crystal  space group  functional  longitudinal speed of sound in a polycrystal [km/s]  transverse speed of sound in a polycrystal [km/s]  elastic Debye temperature [K]
AlBIn2N3P  Amm2, No. 38  PET-OMat-S (machine-learned potential)  6.638  3.720  516.4
PdC2 (palladium carbide)  Pa-3, No. 205  SevenNet-l3i5 (machine-learned potential)  5.787  2.341  358.6
Ru-Pb compound Ru5Pb3  Cmmm, No. 65  GGA-PBEsol  4.209  1.825  240.2
La-Al compound La5Al  Cmmm, No. 65  GGA-PBEsol  2.859  1.685  178.2